* rhombohedral BaTiO3, zinc interstitial (Zn_i): r²SCAN with HSE06 band edges (remark: a lower state may be missing) zero-phonon energy for hole capture at a centre of charge +1 3.54 eV, lattice reorganization energy λ (h⁺ capture, initial q = +1) 0.65 eV, average phonon energy for hole capture in charge state +1 76 meV, Huang–Rhys factor S (lower bound, hole capture, q = +1) 8.6, classical barrier ΔEb for non-radiative hole capture in the +1 charge state 3.18 eV, luminescence band width at room temperature for capture of a hole by the defect with charge +1 0.55 eV
* ZnSe, platinum at the zinc position (Pt_Zn): r²SCAN with HSE06 band edges zero-phonon energy for hole capture at a centre of charge -1 1.70 eV, lattice reorganization energy λ (h⁺ capture, initial q = -1) 0.23 eV, average phonon energy for hole capture in charge state -1 21 meV, Huang–Rhys factor S (lower bound, hole capture, q = -1) 11.0, classical barrier ΔEb for non-radiative hole capture in the -1 charge state 2.34 eV, luminescence band width at room temperature for capture of a hole by the defect with charge -1 0.26 eV
* ordered Ga0.25Al0.75P (space group P-43m), iridium at the gallium position (Ir_Ga), an ordered alloy: HSE06 hybrid DFT ZPL of the conduction-band-to-defect transition (initial charge state +1) 1.38 eV, relaxation energy E_rel (electron capture, initial charge +1) 0.22 eV, mean phonon energy of the q → q − 1 electron-capture transition with q = +1 39 meV, Huang–Rhys factor S (lower bound, electron capture, q = +1) 5.7, classical energy barrier to non-radiative electron capture by the defect in charge state +1 1.49 eV, emission peak energy for radiative electron capture in charge state +1 1.16 eV
* ordered Mg0.25Zn0.75Se (space group P-43m), platinum at the zinc position (Pt_Zn), an ordered alloy: r²SCAN with HSE06 band edges zero-phonon energy for hole capture at a centre of charge -1 1.65 eV, lattice reorganization energy λ (h⁺ capture, initial q = -1) 0.69 eV, average phonon energy for hole capture in charge state -1 16 meV, Huang–Rhys factor S (lower bound, hole capture, q = -1) 44.2, classical barrier ΔEb for non-radiative hole capture in the -1 charge state 0.34 eV, luminescence band width at room temperature for capture of a hole by the defect with charge -1 0.45 eV
* InAl3P4 (space group P-43m), C on In's site, an ordered alloy: HSE06 hybrid DFT (remark: a charge may not be stable; this method missed its lab check on levels) zero-phonon energy for hole capture at a centre of charge 0 1.71 eV, lattice reorganization energy λ (h⁺ capture, initial q = 0) 0.88 eV, average phonon energy for hole capture in charge state 0 24 meV, Huang–Rhys factor S (lower bound, hole capture, q = 0) 36.9, classical barrier ΔEb for non-radiative hole capture in the 0 charge state 0.20 eV, luminescence band maximum for radiative capture of a hole by the defect with charge 0 0.83 eV
* ordered Ga0.875Al0.125As (space group F-43m), titanium at the aluminum position (Ti_Al), an ordered alloy: r²SCAN with HSE06 band edges (remark: this method missed its lab check on levels) ZPL of the conduction-band-to-defect transition (initial charge state +1) 0.87 eV, relaxation energy E_rel (electron capture, initial charge +1) 0.08 eV, FWHM at room temperature of the luminescence from electron capture by a centre of charge +1 0.15 eV
* ordered In0.25Al0.75As (space group P-43m), tungsten at the indium position (W_In), an ordered alloy: HSE06 hybrid DFT zero-phonon energy for hole capture at a centre of charge 0 1.25 eV, lattice reorganization energy λ (h⁺ capture, initial q = 0) 0.18 eV, average phonon energy for hole capture in charge state 0 31 meV, Huang–Rhys factor S (lower bound, hole capture, q = 0) 5.8, classical barrier ΔEb for non-radiative hole capture in the 0 charge state 1.55 eV, luminescence band maximum for radiative capture of a hole by the defect with charge 0 1.06 eV
* CdTe, germanium at the cadmium position (Ge_Cd): HSE06 hybrid DFT ZPL of the conduction-band-to-defect transition (initial charge state +1) 0.82 eV, relaxation energy E_rel (electron capture, initial charge +1) 0.31 eV, mean phonon energy of the q → q − 1 electron-capture transition with q = +1 16 meV, Huang–Rhys factor S (lower bound, electron capture, q = +1) 19.5, classical energy barrier to non-radiative electron capture by the defect in charge state +1 0.21 eV, emission peak energy for radiative electron capture in charge state +1 0.51 eV
* ordered Ga0.75Al0.25P (space group P-43m), titanium interstitial (Ti_i), an ordered alloy: HSE06 hybrid DFT (remark: a lower state may be missing; this method missed its lab check on levels) ZPL of the conduction-band-to-defect transition (initial charge state +2) 1.51 eV, relaxation energy E_rel (electron capture, initial charge +2) 0.15 eV, mean phonon energy of the q → q − 1 electron-capture transition with q = +2 36 meV, Huang–Rhys factor S (lower bound, electron capture, q = +2) 4.2, classical energy barrier to non-radiative electron capture by the defect in charge state +2 3.09 eV, emission peak energy for radiative electron capture in charge state +2 1.36 eV
* Mg3CdTe4 (space group P-43m), Ni on Cd's site, an ordered alloy: r²SCAN+rVV10 with HSE06 band edges (remark: this method missed its lab check on levels) zero-phonon energy for hole capture at a centre of charge -1 1.83 eV, lattice reorganization energy λ (h⁺ capture, initial q = -1) 0.19 eV, average phonon energy for hole capture in charge state -1 29 meV, Huang–Rhys factor S (lower bound, hole capture, q = -1) 6.7, classical barrier ΔEb for non-radiative hole capture in the -1 charge state 3.53 eV, luminescence band width at room temperature for capture of a hole by the defect with charge -1 0.25 eV
* zinc-blende ZnS (space group F-43m), germanium at the sulfur position (Ge_S): DD-RSH-CAM ZPL of the conduction-band-to-defect transition (initial charge state +1) 2.31 eV, relaxation energy E_rel (electron capture, initial charge +1) 0.67 eV, mean phonon energy of the q → q − 1 electron-capture transition with q = +1 24 meV, Huang–Rhys factor S (lower bound, electron capture, q = +1) 27.4, classical energy barrier to non-radiative electron capture by the defect in charge state +1 1.01 eV, emission peak energy for radiative electron capture in charge state +1 1.64 eV
* ferroelectric LiTaO3, rhodium at the lithium position (Rh_Li): HSE06 hybrid DFT (remark: a charge may not be stable) zero-phonon energy for hole capture at a centre of charge +1 3.78 eV, lattice reorganization energy λ (h⁺ capture, initial q = +1) 1.56 eV, average phonon energy for hole capture in charge state +1 58 meV, Huang–Rhys factor S (lower bound, hole capture, q = +1) 26.9, classical barrier ΔEb for non-radiative hole capture in the +1 charge state 0.79 eV, luminescence band maximum for radiative capture of a hole by the defect with charge +1 2.22 eV
* ordered ZnSe0.25S0.75 (space group P-43m), carbon at the sulfur position (C_S), an ordered alloy: HSE06 hybrid DFT zero-phonon energy for hole capture at a centre of charge -2 1.83 eV, lattice reorganization energy λ (h⁺ capture, initial q = -2) 0.56 eV, average phonon energy for hole capture in charge state -2 26 meV, Huang–Rhys factor S (lower bound, hole capture, q = -2) 21.8, classical barrier ΔEb for non-radiative hole capture in the -2 charge state 0.72 eV, luminescence band maximum for radiative capture of a hole by the defect with charge -2 1.27 eV
* inverse spinel Zn2SnO4 (space group P4122), platinum at the tin position (Pt_Sn): HSE06 hybrid DFT (remark: the carriers may be the host's own; a charge may not be stable) ZPL of the conduction-band-to-defect transition (initial charge state +1) 2.68 eV, relaxation energy E_rel (electron capture, initial charge +1) 0.67 eV, mean phonon energy of the q → q − 1 electron-capture transition with q = +1 68 meV, Huang–Rhys factor S (lower bound, electron capture, q = +1) 9.7, classical energy barrier to non-radiative electron capture by the defect in charge state +1 1.52 eV, emission peak energy for radiative electron capture in charge state +1 2.01 eV
* ordered AlSb0.5As0.5 (space group P-4m2), calcium at the aluminum position (Ca_Al), an ordered alloy: HSE06 hybrid DFT (remark: not converged with the cell's size; a lower state may be missing; not checked against measurements) ZPL of the conduction-band-to-defect transition (initial charge state 0) 0.96 eV, relaxation energy E_rel (electron capture, initial charge 0) 0.25 eV, mean phonon energy of the q → q − 1 electron-capture transition with q = 0 30 meV, Huang–Rhys factor S (lower bound, electron capture, q = 0) 8.4, classical energy barrier to non-radiative electron capture by the defect in charge state 0 0.50 eV, emission peak energy for radiative electron capture in charge state 0 0.71 eV
* HfSiO4 (space group I41/amd), W on Hf's site: DD-RSH-CAM zero-phonon energy for hole capture at a centre of charge 0 4.78 eV, lattice reorganization energy λ (h⁺ capture, initial q = 0) 1.58 eV, average phonon energy for hole capture in charge state 0 63 meV, Huang–Rhys factor S (lower bound, hole capture, q = 0) 25.1, classical barrier ΔEb for non-radiative hole capture in the 0 charge state 1.62 eV, luminescence band maximum for radiative capture of a hole by the defect with charge 0 3.20 eV